First-principles data

[r2SCAN+D3(BJ)] Sb2 Se2 Te1 in R3m, rhombohedral, atomically thin sheet, 3L (remark: doubtful): electron affinity = 5.32 eV
[GGA-PBEsol] zincblende SiGe (110), film thickness: 9.8 Å, termination: H: electron affinity = 3.51 eV
[PBE+D3(BJ)] Mg2ZnCl6 in C2/m, sheet, 1 layer: electron affinity = 2.97 eV
[r²SCAN] N1 O1 Ta1 (001) in C2/m, monoclinic, thickness t = 19.2 Å: electron affinity = 4.27 eV
[HSE06@PBE] chalcopyrite CaGeN2 (110), thickness t = 5.7 Å: electron affinity = 2.31 eV
[LDA] Al1 In2 P3 (010) in Cc, monoclinic, thickness t = 3.5 Å: electron affinity = 3.56 eV
[GGA-PBE] BiSb3Se2Te4, neutral Se vacancy (next to 2 Bi and 4 Sb) in a sheet, 20-atom cell: electron affinity = 4.14 eV
[revPBE+D3(BJ)] Ge1 P1 in C2/m, monoclinic, atomically thin sheet, 2L (remark: doubtful: the k-mesh, or the interpolation on it, may be too coarse): electron affinity = 4.30 eV